tetragonal Sr$_{2}$Au$_{3}$AgGa$_{4}$ in P-4m2, tetragonal, neutral strontium-site vacancy, 30-atom host supercell by PBEsol -> electronic density of states near the Fermi level (within about 0.4 eV) 0.449 states/eV per atom
monoclinic Sc$_{2}$Pd$_{5}$Au$_{5}$ in C2/m, monoclinic, gold-site copper (next to 4 Au, 6 Pd and 2 Sc), on 1 of 15 sublattice sites by r²SCAN -> electronic density of states near the Fermi level (within about 0.4 eV) 0.302 states/eV per atom
tetragonal Ba$_{2}$CoZnN in P4/mmm, tetragonal by optB88-vdW -> electronic density of states near the Fermi level (within about 0.4 eV) 0.651 states/eV per atom
tetragonal BaMg$_{2}$AgZn in I4mm, tetragonal by PBEsol -> electronic density of states near the Fermi level (within about 0.4 eV) 0.665 states/eV per atom
Ta5V5Si6 in Amm2, neutral Ta vacancy (next to 5 Si, 6 Ta and 4 V), 32-atom cell by r²SCAN+rVV10+SOC -> electronic density of states near the Fermi level (within about 0.4 eV) 0.593 states/eV per atom
tetragonal RuRhPt$_{2}$Al$_{4}$ in P4mm, tetragonal, ruthenium-site manganese, on 1 of 4 sublattice sites by BEEF-vdW -> electronic density of states near the Fermi level (within about 0.4 eV) 0.390 states/eV per atom, spin polarisation in the vicinity of the Fermi level -18.54 %, total spin moment per cell 1.288 μ_B, largest on-site spin moment 1.612 μ_B
tetragonal Rh$_{4}$CuZn$_{3}$ in I4/mmm, tetragonal, neutral rhodium on the zinc site (site 2 of 2), 32-atom host supercell by PBEsol -> electronic density of states near the Fermi level (within about 0.4 eV) 1.087 states/eV per atom
tetragonal Ti$_{2}$Mo in I4/mmm, tetragonal, titanium-site hafnium, on 1 of 18 sublattice sites by optB88-vdW -> electronic density of states near the Fermi level (within about 0.4 eV) 1.450 states/eV per atom
trigonal Pt$_{3}$NiAl$_{5}$ in P3m1, trigonal by MS-PBEl -> electronic density of states near the Fermi level (within about 0.4 eV) 0.522 states/eV per atom
Ti3WZn2 in P4/mmm, Au substituting for Zn, 1 in 8 by HSE06 -> electronic density of states near the Fermi level (within about 0.4 eV) 0.609 states/eV per atom
Ba12AlZn2 in I4/m by HSE06 -> electronic density of states near the Fermi level (within about 0.4 eV) 0.976 states/eV per atom, mixing energy relative to Ba$_{4}$Al and Ba$_{4}$Zn in the I4/m structure -3.195 meV per atom
tetragonal Nb$_{2}$VW in P4/mmm, tetragonal, neutral vanadium on the niobium site, 32-atom host supercell by HSE06 (remark: not the ground state; doubtful) -> electronic density of states near the Fermi level (within about 0.4 eV) 1.055 states/eV per atom
rhombohedral Ba$_{3}$SrAs in R-3m, rhombohedral by MS0 -> electronic density of states near the Fermi level (within about 0.4 eV) 0.922 states/eV per atom
monoclinic Pd$_{6}$AuSb$_{2}$ in C2/m, monoclinic, neutral antimony-site vacancy, 36-atom host supercell by HSE06 -> electronic density of states near the Fermi level (within about 0.4 eV) 0.321 states/eV per atom
tetragonal Hf$_{2}$Zr$_{2}$TiN$_{5}$ in I4mm, tetragonal, neutral zirconium on the hafnium site (site 1 of 2), 50-atom host supercell by HSE06 -> electronic density of states near the Fermi level (within about 0.4 eV) 0.306 states/eV per atom
tetragonal BaRuIrGe$_{2}$ in I-4m2, tetragonal, neutral germanium-site vacancy, 25-atom host supercell by r²SCAN+SOC -> electronic density of states near the Fermi level (within about 0.4 eV) 0.478 states/eV per atom